non-crystalline SiO2 with 4.1 surface OH groups per square nanometer, reaction O-[C10H23Si]* + Hf(NMe2)4 → O-Hf(NMe2)3* + [C10H23Si]NMe2 (Hf(NMe2)4 = tetrakis(dimethylamido)hafnium) at a full inhibitor layer of (dimethylamino)dimethyl(octyl)silane (bound by SiMe2(nOct)(NMe2) + H* → SiC10H23* + C2H7N; 2.8 per nm²), cell footprint 1.45 nm² by r2SCAN+rVV10 (remark: not checked against measurements; one patch of a glass that a learned potential made; the slab has a lower form) => ΔE_TS (vs. separated reactants) 1.81 eV, activation energy from the adsorbed state 2.83 eV, E(adsorbed products) − E(separated reactants) 0.99 eV, ΔE, separated reactants → separated products 0.57 eV
Si(110) at 1 ML H coverage (one H on every top-layer Si), reaction Si-H* + HfCp(NMe2)3 → Si-Hf(C5H5)(NMe2)2* + HNMe2 (HfCp(NMe2)3 = (cyclopentadienyl)tris(dimethylamido)hafnium), cell footprint 1.25 nm² by optB88-vdW//r2SCAN+rVV10 (remark: r2SCAN+rVV10 missed its lab check on barriers; a higher saddle may lie on the way) => activation energy from the adsorbed state 0.71 eV, ΔE_TS (vs. separated reactants) -0.11 eV
bare (100) face of copper, MoCl5 adsorbed on a full inhibitor layer of aniline (bound by aniline → C6H6N* + ½ H2; 3.9 per nm²), cell footprint 1.01 nm² by rev-vdW-DF2//r2SCAN+rVV10 (remark: not checked against measurements; it binds more strongly between the inhibitors; the adsorbed precursor is ionized, so this holds only at about one per cell) => energy of molecular adsorption, with negative values meaning bound -1.01 eV
β-Si3N4(0001) functionalized with Si-H (6.0 nm⁻²) and NH (6.0 nm⁻²), reaction Ru(dmbd)(CO)3 → Ru(dmbd)(CO)2* + CO (Ru(dmbd)(CO)3 = tricarbonyl(2,3-dimethylbutadiene)ruthenium), cell footprint 1.50 nm² by optB88-vdW//r2SCAN+rVV10 (remark: r2SCAN+rVV10 missed its lab check on barriers) => activation energy from the adsorbed state 2.25 eV, ΔE_TS (vs. separated reactants) 1.49 eV
non-crystalline HfO2 with 6.7 surface OH groups per square nanometer, reaction [C6H6N]* + InMe3 → Me* + [C6H6N]InMe2 (InMe3 = trimethylindium) at a full inhibitor layer of aniline (bound by aniline + OH* → C6H6N* + H2O; 4.2 per nm²), less one molecule per cell,, in-plane cell area 1.19 nm², pressure of the gas 10 Pa by transition-state theory on ωB97M-V//r2SCAN+rVV10 (remark: not checked against measurements; from a constrained structure, not a true saddle; one patch of a glass that a learned potential made; the products lie above the transition state; with estimated vibrations) => log₁₀ of the net reaction rate per surface site (s⁻¹) at 150 °C, side reactions ignored -7.6, log₁₀ of the net reaction rate per surface site (s⁻¹) at 250 °C, side reactions ignored -5.2, log₁₀ of the net reaction rate per surface site (s⁻¹) at 350 °C, side reactions ignored -3.8
bare W(110), HfCl4 adsorbed on a full inhibitor layer of 1-octanethiol (bound by OctSH → C8H17S* + ½ H2; 6.1 per nm²), less one molecule per cell,, 1.48 nm² cell, gas at 10 Pa by transition-state theory on r2SCAN+rVV10 (remark: not checked against measurements; with estimated vibrations) => lg θ_eq for molecular adsorption at 250 °C, with no reactions considered -10.1
wurtzite CoO(0001) with 5.7 bridging OH per nm² (a model of native cobalt oxide), MoO2Cl2 adsorbed on a full inhibitor layer of acetylacetone (enol) (bound by Hacac + OH* → C5H7O2* + H2O; 2.8 per nm²), cell footprint 1.40 nm² by HSE06-D3(BJ)//r2SCAN+rVV10 (remark: not checked against measurements; includes a rearrangement of the surface) => energy of molecular adsorption, with negative values meaning bound -2.46 eV
clean (100)-oriented TiN surface, Mo(CO)6 adsorbed on a full inhibitor layer of 1,3-dimethylimidazol-2-ylidene (bound by IMe → C5H7N2* + ½ H2; 3.4 per nm²), cell footprint 1.78 nm² by optB88-vdW//r2SCAN+rVV10 (remark: not checked against measurements; its electronic state is in doubt; the adsorbed precursor is ionized, so this holds only at about one per cell) => energy of molecular adsorption, with negative values meaning bound -1.01 eV
amorphous Al2O3 surface with 7.2 F atoms per nm², reaction [C6H7N]* + HfCl4 → [C6H7N]·HfCl4 at a full inhibitor layer of aniline (bound by aniline → aniline*; 0.9 per nm²), in-plane cell area 1.11 nm², pressure of the gas 10 Pa by transition-state theory on optB88-vdW//r2SCAN+rVV10 (remark: not checked against measurements; no saddle was found; one patch of a glass that a learned potential made; the products lie above the transition state; the slab has a lower form; with estimated vibrations) => log₁₀ of the net reaction rate per surface site (s⁻¹) at 150 °C, side reactions ignored -10.9, log₁₀ of the net reaction rate per surface site (s⁻¹) at 250 °C, side reactions ignored -6.6, log₁₀ of the net reaction rate per surface site (s⁻¹) at 350 °C, side reactions ignored -4.7
bare (0001) face of cobalt, dicarbonyl(cyclopentadienyl)(ethyl)ruthenium adsorbed, cell footprint 0.84 nm² by r2SCAN+rVV10 => energy of molecular adsorption, with negative values meaning bound -2.29 eV
amorphous MoO3 with 4.1 OH/nm² (model of the native oxide on Mo), reaction Ru(tmm)(CO)3 → Ru(tmm)(CO)2* + CO (Ru(tmm)(CO)3 = tricarbonyl(trimethylenemethane)ruthenium) at a full inhibitor layer of aniline (bound by aniline + OH* → C6H6N* + H2O; 2.7 per nm²), cell footprint 1.46 nm² by rev-vdW-DF2//r2SCAN+rVV10 (remark: not checked against measurements; a structure isn't fully relaxed; one patch of a glass that a learned potential made) => ΔE, separated reactants → separated products 0.84 eV
pristine cubic TaN(100), distorted, reaction [C4H9O3P]H* + MoCl5 → [C4H9O3P]MoCl4* + HCl at a full inhibitor layer of butylphosphonic acid (bound by BuPO3H2 → PC4H10O3* + ½ H2; 5.2 per nm²), in-plane cell area 1.54 nm², pressure of the gas 10 Pa by transition-state theory on r2SCAN+rVV10 (remark: not checked against measurements; each molecule is taken to wait as the bound ion; its electronic state is in doubt; the adsorbed precursor is ionized, so this holds only at about one per cell; the ideal slab's distortion is peculiar to this cell; with estimated vibrations) => log₁₀ of the net reaction rate per surface site (s⁻¹) at 250 °C, side reactions ignored -15.2, log₁₀ of the net reaction rate per surface site (s⁻¹) at 400 °C, side reactions ignored -9.5, log₁₀ of the net reaction rate per surface site (s⁻¹) at 550 °C, side reactions ignored -6.3
(2×1)-reconstructed Si0.5Ge0.5(100) with each dimer atom capped by one H, reaction Ge-H* + Ru(tmm)(CO)3 → Ge-Ru(CO)3(tmm·H)* (Ru(tmm)(CO)3 = tricarbonyl(trimethylenemethane)ruthenium), in-plane cell area 1.22 nm², pressure of the gas 10 Pa by transition-state theory on rev-vdW-DF2//r2SCAN+rVV10 (remark: this method missed its lab check on sticking probabilities; a higher saddle may lie on the way; an unconfirmed saddle; from a constrained structure, not a true saddle; one random arrangement of the alloy) => log₁₀ of the net reaction rate per surface site (s⁻¹) at 150 °C, side reactions ignored -11.9, log₁₀ of the net reaction rate per surface site (s⁻¹) at 250 °C, side reactions ignored -9.6, log₁₀ of the net reaction rate per surface site (s⁻¹) at 350 °C, side reactions ignored -8.0, log₁₀ of the net reaction rate per surface site (s⁻¹) at 450 °C, side reactions ignored -8.0
clean NiSi(010) (Pnma setting, b the shortest axis), tetrakis(dimethylamido)hafnium adsorbed, cell footprint 1.13 nm² by rev-vdW-DF2//r2SCAN+rVV10 (remark: not checked against measurements; crowded by its periodic images; the slab has a lower form) => energy of molecular adsorption, with negative values meaning bound -3.04 eV
bare (110) face of molybdenum, reaction [C6H5N]H* + AlCl3 → [C6H5N]AlCl2* + HCl at a full inhibitor layer of aniline (bound by aniline → C6H6N* + ½ H2; 2.6 per nm²), cell footprint 1.54 nm² by optB88-vdW//r2SCAN+rVV10 (remark: not checked against measurements; from a constrained structure, not a true saddle; the products lie above the transition state) => ΔE_TS (vs. separated reactants) 0.25 eV
bare (0001) face of ruthenium, HfCl4 adsorbed on a full inhibitor layer of 1,3-diisopropylimidazol-2-ylidene (bound by IiPr → C9H15N2* + ½ H2; 1.9 per nm²), cell footprint 1.57 nm² by r2SCAN+rVV10 => minimum Hf(molecule)–C(inhibitor) distance 3.69 angstrom, height of the precursor's Hf relative to the undisturbed layer's topmost non-H atom 2.3 angstrom, adsorbate net charge from Bader analysis -0.09 e